Computed values

Crystal  Case  Method  Remark  E_m of the substitutional W–Ir vacancy pair along [-101] [eV]  E_m of the substitutional W–Ir vacancy pair along [1-21] [eV]
migration of tungsten in the plane of the coincidence interface between Ir(111) and the Ti-terminated (111) face of TiN  16:13 lattice match, 13.9° rotation, strains of 0.8% and 0.8% in TiN  PBEsol  the same calculation in r2SCAN missed its lab check; an idealized interface; metastable, as the host can rebuild around the defect  3.16  3.16